DFT results

Calculations on bazirite (barium zirconium trisilicate) with r2SCAN yield a field gradient Vzz (Ba) of 13.8 ×10²¹ V/m², a field gradient's asymmetry (Ba) of 0.00, a quadrupole coupling size (Ba) of 78.5 MHz, a highest NQR line (Ba) of 39.3 MHz, a field gradient Vzz (Zr) of 0.074 ×10²¹ V/m² and a field gradient's asymmetry (Zr) of 0.00. With r2SCAN, we obtain for YSc2Pt2In3 in Amm2 a field gradient Vzz (Y) of 7.20 ×10²¹ V/m², a field gradient's asymmetry (Y) of 0.57, a field gradient Vzz (Sc) of 3.75 ×10²¹ V/m², a field gradient's asymmetry (Sc) of 0.34, a quadrupole coupling size (Sc) of 19.9 MHz and a highest NQR line (Sc) of 4.22 MHz. With r2SCAN, we obtain for AuCu3-type TmTl3 a field gradient Vzz (Tm) of 0.00 ×10²¹ V/m², a field gradient Vzz (Tl) of 28.7 ×10²¹ V/m² and a field gradient's asymmetry (Tl) of 0.00. Calculations on Rb2CrF5 in Pnma with r²SCAN+U yield a field gradient Vzz (Cr) of -3.08 ×10²¹ V/m², a field gradient's asymmetry (Cr) of 0.09, a quadrupole coupling size (Cr) of 11.2 MHz and a highest NQR line (Cr) of 5.60 MHz.